Compound	Space group	Theory	Result
Sc3NbPd12	Im-3m	r²SCAN	mass per unit volume 10.05 g/cc; signed distance to the hull of all other phases (positive above) -11 meV atom⁻¹; E_coh per atom 5.02 eV/atom; DOS at the Fermi level 0.21 per eV per atom
Na5BiO5	C2/m, no. 12	r²SCAN	mass per unit volume 4.44 g/cc; signed distance to the hull of all other phases (positive above) -23 meV atom⁻¹; E_coh per atom 3.50 eV/atom
MnFe2Co	F-43m, no. 216	r²SCAN	mass per unit volume 7.81 g/cc; signed distance to the hull of all other phases (positive above) 159 meV atom⁻¹; E_coh per atom 4.32 eV/atom; DOS at the Fermi level 0.94 per eV per atom
Cd2Sn3O8	P4_332, no. 212	r²SCAN	mass per unit volume 6.31 g/cc; signed distance to the hull of all other phases (positive above) 53 meV atom⁻¹; E_coh per atom 4.31 eV/atom